DFT results

Q: What does r2SCAN+rVV10 give for AlMeCl2 adsorbed on bare TiN(100) (coverage 0.86 per nm², intact)?
A: The minimum Cl-Ti distance between adsorbate Cl and surface Ti is 2.65 Å, the minimum Al-N distance between adsorbate Al and surface N is 1.89 Å, the largest change in aluminum-chlorine bond length on adsorption is 0.114 Å, the largest change in aluminum-carbon bond length on adsorption is 0.027 Å and the largest change in carbon-hydrogen bond length on adsorption is 0.005 Å.

Task: estimate the r2SCAN+rVV10 result for Cl2 on the chlorinated rutile TiO2(110) surface carrying 2.6 terminal and 2.6 bridging Cl atoms per nm² (coverage 0.87 per nm², intact).
Answer: minimum Cl-Ti distance between adsorbate Cl and surface Ti 2.81 Å and largest-magnitude change in Cl-Cl bond length on adsorption (signed) 0.080 Å